SnHfO3 in R-3, freestanding sheet, 1 monolayer
functional: r²SCAN+rVV10
mean NN distance: 2.088 Å
separation of the outermost nuclei along the surface normal: 4.417 Å
unit-cell edge length a: 5.357 Å

NiAg3 in Pm-3m
functional: PBE
remark: doubtful
DOS within ~0.2 eV of EF: 0.519 states/eV per atom

Bi2Sb4Te9 in C2/m, freestanding sheet, 1 monolayer
functional: PBE+D3(BJ)
energy of cleavage: 0.45 J m⁻²

PtPdGeSi in Pmc21
functional: MACE-MPA-0 (machine-learned potential)
incompressibility: 144 GPa